Calculated properties

amorphous HfO2 with 6.7 F per nm², O atom (bonded to C) of intact adsorbed CO2, coverage 0.84 per nm² / r2SCAN+rVV10 (remark: one small patch, and a learned potential made the glass; the surface is metastable, as it has a lower form; a bond of the surface opens) / O-C bond distance: 1.15 angstrom / height h above the top non-H atom of the adsorbate-free slab: 0.7 angstrom